First-principles data

1. InSb2S4Cl (#12): r2SCAN+rVV10 theoretical Kane energy at the minimum direct band gap 0.06 eV
2. Bi2TeS2 (#160): HSE06 theoretical energy band gap 1.21 eV
3. K7Li4Ca4Ag4 (#139): r2SCAN volume per atom 41.1 Å³ per atom
4. potassium hydrogen carbonate (KHCO3) (#1): r2SCAN (remark: without LO-TO splitting) maximum zone-center phonon frequency (no LO-TO splitting) 3356 cm-1